Simulation summary

According to r²SCAN, NbVW [P-3m1, #164] has an average volume per atom of 16 A^3/atom.

At the GGA-PBEsol level, 15R-SiC [R3m] (+1.6% biaxial strain in the (11-20) plane, other dimensions held) shows a softest optical mode frequency at q = 0 (negative if unstable) of 159.8 cm-1.

According to GGA-PBEsol, KGe2H3O5 [P1, #1] has a G_VRH of 13.10 GPa, a VRH-averaged elastic modulus E of 35.34 GPa, a ν_H of 0.349, a longitudinal sound velocity v_l (polycrystalline) of 4.527 km/s and a speed of sound (shear waves, polycrystal) of 2.182 km/s.

According to MACE-MPA-0+D3(BJ) (machine-learned potential), fluorite-type SrCl2 [Fm-3m] (-0.8% uniaxial strain along [110]) has a softest optical mode frequency at q = 0 (negative if unstable) of 133.3 cm-1.

According to PET-OMat-S (machine-learned potential), Hf2TiV6Mn3 [Immm, #71] has an average volume per atom of 14 A^3/atom.

According to LDA, YPtP [P-6m2] has an average volume per atom of 18 A^3/atom.

At the GGA-PBEsol level, SrPb3S4 [R-3m, #166] (-1% uniaxial strain along [1-100]) (remark: without LO-TO splitting) shows a top zone-centre optical mode of 247 cm-1.

At the r²SCAN+D4 level, BaMgOPo [P6_3mc, #186] (+1% biaxial strain in the (0001) plane) shows an E(ε) − E(0) of 1.578 meV/atom and an average in-plane stress (tensile positive) of 0.871 GPa.

According to GGA-PBEsol, WMoRhAg [Pmmm, #47] has a ν_H of 0.324, a longitudinal sound velocity v_l (polycrystalline) of 5.415 km/s, a speed of sound (shear waves, polycrystal) of 2.761 km/s and a θ_D^el of 373.6 K.

According to LDA, Co2NbSi2 [I4/mmm, #139] (+2.4% biaxial strain in the (100) plane) has a softest optical mode frequency at q = 0 (negative if unstable) of 146.0 cm-1.

According to r²SCAN+D3(BJ)-ATM, Sr3Ca3SnS8 [R-3m, #166] (+1.5% uniaxial strain along [11-20]) has an E(ε) − E(0) of 1.327 meV/atom and a uniaxial tensile stress (negative in compression) of 1.089 GPa.

According to LDA, TiMnTe4 [P-3m1] has a DOS within ~0.2 eV of E_F of 0.624 states/eV per atom, a spin polarization P close to the Fermi level of -32.45 %, a largest atomic spin magnetic moment of 2.345 μ_B, a G_VRH of 23.14 GPa, a VRH-averaged elastic modulus E of 58.35 GPa and a c11 of 91.47 GPa.